Simulation summary

Formula & Space group & Method & Remark & Room-temperature resistivity [uOhm cm] \\
\hline
NbWCN & P3m1 & DFT-PBEsol & doubtful & 23 \\